{"formula": "monoclinic SnSbSe2", "sg": "No. 11", "case": "(001) in-plane biaxial strain of -0.5%", "xc": "PBEsol", "atomic volume [A^3/atom]": 26.3}